[r²SCAN] Rh5Mn4Mg (P4/mmm): bare plasma frequency ωpl = 4.18 eV, Fermi velocity vF (rms) = 3.73 ×10⁵ m/s, λ × ρ0 = 12.6 ×10⁻¹⁶ Ω m², minimum plasma energy ħω_p = 1.70 eV, maximum Drude plasma frequency = 4.97 eV, resistivity scaling figure of merit ρλ for the best axis = 8.91 ×10⁻¹⁶ Ω m²
[HSE] NaAgInBr6 (P312): computed energy band gap = 0.0 eV
[r²SCAN] Mg3CaCs4F12 (R-3m): incompressibility = 51 GPa
[r²SCAN] Ir5ZnGa4 (P4/mmm): spectral reflectance R(λ) at 450 nm = 45 %, spectral reflectance R(λ) at 550 nm = 46 %, spectral reflectance R(λ) at 633 nm = 49 %, spectral reflectance R(λ) at 650 nm = 50 %